First-principles data

At the SevenNet-0 (machine-learned potential) level, RbScO$_{2}$ (P4/nmm) (at 3 GPa) shows an enthalpy with the P63/mmc phase taken as zero of 44.52 meV per atom.